Simulation summary

The reaction Ru(tmm)(CO)3 → Ru(tmm)(CO)2* + CO* (Ru(tmm)(CO)3 = tricarbonyl(trimethylenemethane)ruthenium) on Ru(0001) (clean surface) (in-plane cell area 1.01 nm²) was studied in RPBE//r²SCAN+rVV10 (remark: r2SCAN+rVV10 missed its lab check on barriers; an unconfirmed saddle), where its transition-state energy relative to the separated reactants equals -1.02 eV.
The reaction O-[C3H9Si]* + MoCl5 → O-MoCl4* + [C3H9Si]Cl at a full inhibitor layer of (dimethylamino)trimethylsilane (bound by SiMe3(NMe2) + H* → SiC3H9* + C2H7N; 2.7 per nm²), less one molecule per cell, on amorphous Al2O3 with 7.2 OH per nm² (1.11 nm² cell) was studied in optB88-vdW//r²SCAN+rVV10 (remark: not checked against measurements; one patch of a glass that a learned potential made; the slab has a lower form), where its transition-state energy relative to the separated reactants equals -0.01 eV, its activation barrier from the adsorbed state equals 1.54 eV, its adsorbed-product state energy with respect to the isolated reactants equals -1.84 eV and its reaction energy between isolated reactants and isolated products equals -1.19 eV.
Within rev-vdW-DF2//r²SCAN+rVV10, the reaction HfCp(NMe2)3 → C11H22HfN3* + H* (by C-H scission; HfCp(NMe2)3 = (cyclopentadienyl)tris(dimethylamido)hafnium) at a full inhibitor layer of trichloro(propyl)silane (bound by Si(nPr)Cl3 → SiC3H7Cl2* + Cl*; 2.0 per nm²), less one molecule per cell, on Cu(111) (clean surface) (in-plane cell area 1.48 nm²) (remark: not checked against measurements; an unconfirmed saddle; the inhibitors move aside, over an unknown barrier) is found to have a transition-state energy relative to the separated reactants of -0.58 eV, an activation barrier from the adsorbed state of 0.72 eV and a change in transition-state energy due to the inhibitor (inhibited − uninhibited, most favorable site on each) of -0.24 eV.
The reaction O-H* + RuO4 → O-RuO3(OH)* at a full inhibitor layer of acetic acid (bound by AcOH + OH* → C2H3O2* + H2O; 3.4 per nm²), less one molecule per cell, on amorphous SiO2 with 4.1 OH per 100 Å² of surface (in-plane cell area 1.45 nm²) was studied in optB88-vdW//r²SCAN+rVV10 (remark: not checked against measurements; one patch of a glass that a learned potential made; the slab has a lower form), where its transition-state energy relative to the separated reactants equals 0.74 eV, its activation barrier from the adsorbed state equals 1.30 eV, its change in transition-state energy due to the inhibitor (inhibited − uninhibited, most favorable site on each) equals 0.21 eV and its adsorbed-product state energy with respect to the isolated reactants equals 0.51 eV.
The reaction [C5H4N]* + HfI4 → I* + [C5H4N]HfI3* at a full inhibitor layer of pyridine (bound by pyridine → C5H4N* + ½ H2; 4.7 per nm²) on W(110) (clean surface) (in-plane cell area 1.48 nm²) was studied in r²SCAN+rVV10 (remark: not checked against measurements; from a constrained structure, not a true saddle), where its transition-state energy relative to the separated reactants equals 0.96 eV and its activation barrier from the adsorbed state equals 1.44 eV.
Within optB88-vdW//r²SCAN+rVV10, the reaction MoCl5 → MoCl4* + Cl* at a full inhibitor layer of butylphosphonic acid (bound by BuPO3H2 + OH* → PC4H10O3* + H2O; 3.3 per nm²) on amorphous HfO2 with 6.7 OH per 100 Å² of surface (in-plane cell area 1.19 nm²) (remark: not checked against measurements; an unconfirmed saddle; one patch of a glass that a learned potential made) is found to have a transition-state energy relative to the separated reactants of 0.37 eV, an activation barrier from the adsorbed state of 1.13 eV and a change in transition-state energy due to the inhibitor (inhibited − uninhibited, most favorable site on each) of 2.74 eV.
The reaction [C2H2N3]* + MoO2Cl2 → Cl* + [C2H2N3]MoO2Cl at a full inhibitor layer of 1,2,4-triazole (bound by triazole + NH2* → C2H2N3* + NH3; 3.4 per nm²), less one molecule per cell, on a-Si3N4 with 4.3 NH2/nm² and 4.3 NH/nm² (in-plane cell area 1.16 nm²) was studied in optB88-vdW//r²SCAN+rVV10 (remark: not checked against measurements; its edge-sharing tetrahedra may be unusually reactive; one patch of a glass that a learned potential made; the slab has a lower form), where its transition-state energy relative to the separated reactants equals 1.27 eV, its activation barrier from the adsorbed state equals 2.70 eV, its adsorbed-product state energy with respect to the isolated reactants equals -0.42 eV and its reaction energy between isolated reactants and isolated products equals 0.43 eV.
The reaction Ru(EtCp)2 → C14H17Ru* + H* (by C-H scission, on the surface's metal atoms; Ru(EtCp)2 = bis(ethylcyclopentadienyl)ruthenium) at a full inhibitor layer of 3-hexyne (bound by hexyne → C6H9* + ½ H2; 2.8 per nm²), less one molecule per cell, on TiN (100), bare (in-plane cell area 1.78 nm²) was studied in optB88-vdW//r²SCAN+rVV10 (remark: not checked against measurements; its electronic state is in doubt), where its transition-state energy relative to the separated reactants equals 0.67 eV, its activation barrier from the adsorbed state equals 1.90 eV and its change in transition-state energy due to the inhibitor (inhibited − uninhibited, most favorable site on each) equals 0.46 eV.
Within optB88-vdW//r²SCAN+rVV10, the reaction O-[C3H9Si]* + HfCl4 → O-HfCl3* + [C3H9Si]Cl at a full inhibitor layer of (dimethylamino)trimethylsilane (bound by SiMe3(NMe2) + H* → SiC3H9* + C2H7N; 3.0 per nm²) on monoclinic ZrO2(-111), hydroxylated (4.5 bridging OH per nm²) (in-plane cell area 1.33 nm²) (remark: not checked against measurements; the top may be a constrained point on the way into the layer) is found to have a transition-state energy relative to the separated reactants of 0.48 eV.
Within rev-vdW-DF2//r²SCAN+rVV10, the reaction Ru(EtCp)2 → C14H17Ru* + H* (by C-H scission; Ru(EtCp)2 = bis(ethylcyclopentadienyl)ruthenium) on Mo(110) (clean surface) (in-plane cell area 1.12 nm²) (remark: r2SCAN+rVV10 missed its lab check on barriers; crowded by its periodic images) is found to have a transition-state energy relative to the separated reactants of -2.70 eV.
The reaction Si-H* + MoO2Cl2 → Si-MoO2Cl* + HCl at a full inhibitor layer of butylphosphonic acid (bound by BuPO3H2 + H* → PC4H10O3* + H2; 5.1 per nm²) on Si(100)-(2×1), with one H on each dimer atom (1.18 nm² cell) was studied in optB88-vdW//r²SCAN+rVV10 (remark: not checked against measurements; from a constrained structure, not a true saddle; other bonds change too), where its transition-state energy relative to the separated reactants equals 4.22 eV, its activation barrier from the adsorbed state equals 4.67 eV and its change in transition-state energy due to the inhibitor (inhibited − uninhibited, most favorable site on each) equals 3.65 eV.
Within r²SCAN on r²SCAN+rVV10 geometries, the reaction Si-H + HF → Si-F + H2 of one molecule with one Si-H bond in silicon (amorphous, hydrogenated, 10 at.% H, cell formula H12Si108) (at one 1.49 Å bond picked for a low transition state, with the attacked Si bonded to H at 1.49, H at 1.49, Si at 2.30 and Si at 2.30 Å, and the leaving H to Si at 1.49 Å, the 2nd of 2 such) (remark: barely checked against measurements; a learned potential made the glass; other bonds change too; some cells of the glass have a lower form; probably about 0.2 eV too low, to judge by coupled cluster on molecules; the highest of 2 saddles) is found to have a saddle-point energy (isolated molecule + pristine glass taken as zero) of 1.17 eV.